{"formula": "one HF molecule on free-standing monolayer h-BN with a ten-atom hole (two fused rings) whose 8 rim atoms each carry one H", "case": "the relaxed defect's two sides differ, and one is called the upper", "xc": "r2SCAN+rVV10", "remark": "r2SCAN+rVV10 missed its lab check on the few such cases measured; only a gas that has settled in a well meets a barrier", "relative energy of the membrane-crossing TS (free gas + sheet = 0) [eV]": -0.299}